First-principles data

## Pd6PbBi (space group P4/mmm)
DFT (r2SCAN) results
net moment: 0.00 μB per atom

## Sr3Ga3Ge2NbO14 (space group P321)
hybrid DFT (HSE06) results
net moment: 0.00 μB per atom

## V3MoO6 (space group R3)
r2SCAN+U+rVV10 results
net moment: 0.00 μB per atom

## Sc5GeTe5 (space group C2/m)
r2SCAN+rVV10 results
net moment: 0.00 μB per atom

## Sr2CdAs2 (strontium cadmium arsenide) (space group Cmc2_1)
r2SCAN+rVV10 results
net moment: 0.00 μB per atom

## Na2Zn2O3 (sodium zinc oxide) (space group P4_32_12)
DFT (r2SCAN) results
net moment: 0.00 μB per atom

## tantalum nitride (space group P-62m)
revTPSS results
net moment: 0.00 μB per atom

## Nb7Si8O28(AsO4) (space group Fmm2)
DFT (r2SCAN) results
remark: the magnetic order is undecided
net moment: 0.04 μB per atom

## Sc7W12ReO48 (space group P1)
DFT (r2SCAN) results
remark: the magnetic order is undecided
net moment: 0.03 μB per atom

## tin sesquioxide (space group P2_1/c)
hybrid DFT (HSE06) results
net moment: 0.00 μB per atom

## HfZr5N3 (space group C2/m)
DFT (r2SCAN) results
net moment: 0.00 μB per atom

## Li2BaS2 (lithium barium sulfide) (space group I4/mmm)
r2SCAN+rVV10 results
net moment: 0.00 μB per atom

## Ba24ZrMo7O48 (space group P1)
DFT (r2SCAN) results
remark: the magnetic order is undecided
net moment: 0.03 μB per atom

## Sn7CoZn8Ag16Te8S24 (space group Cm)
r2SCAN+rVV10 results
remark: the magnetic order is undecided
net moment: 0.05 μB per atom

## Co2PdNb4S12 (space group C2/m)
r2SCAN+rVV10 results
net moment: 0.00 μB per atom

## intermetallic Nb5Cu (space group P4/mmm)
DFT (r2SCAN) results
net moment: 0.00 μB per atom

## AuSCN (space group R3m)
DFT (r2SCAN) results
net moment: 0.00 μB per atom

## Al7RhW12O48 (aluminum rhodium tungsten oxide) (space group P1)
DFT (r2SCAN) results
net moment: 0.00 μB per atom

## CS14 (space group R-3m)
r2SCAN+rVV10 results
net moment: 0.00 μB per atom

## RhHf7Zr8O32 (space group P1)
DFT (r2SCAN) results
remark: the magnetic order is undecided
net moment: 0.02 μB per atom

## BiInS2 (space group P4/nmm)
hybrid DFT (HSE06) results
net moment: 0.00 μB per atom

## Na3Fe5O9 (space group C2/c)
r2SCAN+U results
net moment: 0.00 μB per atom

## intermetallic Li4RhIn (space group P2_1/m)
DFT (r2SCAN) results
net moment: 0.00 μB per atom

## tetragonal Mn2Gd2BaO7 (space group P4_2/mnm)
DFT (r2SCAN) results
remark: the magnetic order is undecided
net moment: 0.00 μB per atom